First-principles data

DD-PBE0 on HSE06 geometries gives Cd_Si in silicon (Si) (charge 0, spin 1, about C3v symmetry, nucleus: Cd with 4 Si at 2.47 to 2.58 Å, part of the defect, 2.57 Å from the atom with the most spin) (remark: the ground state is unsure; the isotropic part lacks core polarization) an isotropic hyperfine parameter a(¹¹¹Cd) of 114 MHz and a b(¹¹¹Cd) [A∥ = a + 2b] of 32.3 MHz.